Calculations on Nb3V3Sb2 (space group R32) with r2SCAN yield a n(Nb 4d) per atom summed over filled states of 4.5, a barycentre of the filled part of the Nb 4d band referenced to the Fermi energy of -2.00 eV, a n(V 3d) per atom summed over filled states of 4.0, a barycentre of the filled part of the V 3d band referenced to the Fermi energy of -1.38 eV, a n(Sb 5s) per atom summed over filled states of 1.4 and a barycentre of the filled part of the Sb 5s band referenced to the Fermi energy of -10.73 eV.